formula  space group  system  functional  remark  defect formation enthalpy ΔH$_{f}$ [eV]
MgCdZn$_{5}$O$_{7}$ (magnesium cadmium zinc oxide)  R3m  neutral Cd-on-Zn antisite ($\mathrm{Cd_{Zn}}$) (site 1 of 5), 42-atom supercell, elemental reference states  r2SCAN+D3(BJ)-ATM  -  1.1
Ta4AuSiC2  P-6m2  neutral Au vacancy, 32-atom cell, from the pure elements  GGA-PBEsol  -  2.5
Ni$_{2}$AlO$_{4}$ (nickel aluminum oxide)  I4$_{1}$/amd  neutral Al vacancy ($\mathrm{V_{Al}}$), 28-atom supercell, elemental reference states  GGA-PBEsol  -  6.1
intermetallic RhPtAl$_{2}$  Cmmm  neutral Rh vacancy ($\mathrm{V_{Rh}}$), 32-atom supercell, elemental reference states  SCAN+rVV10  doubtful: it includes the strain energy of another functional's geometry  2.7
MgAuF$_{5}$ (magnesium gold fluoride)  P$\bar{1}$  neutral Au-on-Mg antisite ($\mathrm{Au_{Mg}}$), 28-atom supercell, elemental reference states  GGA-PBEsol  -  8.7
La2TaN3O  Immm  neutral Ta interstitial, 35-atom cell, from the pure elements  optPBE-vdW  doubtful: it includes the strain energy of another functional's geometry  4.2
intermetallic VCr$_{3}$  Cmcm  neutral vanadium vacancy ($\mathrm{Vac_{V}}$), supercell size: 32 atoms, chemical potential limit: V-rich  SevenNet-l3i5 (machine-learned potential)  -  3.0
TaRhCuGa  F-43m  neutral Cu vacancy, 32-atom cell, from the pure elements  r²SCAN  -  0.0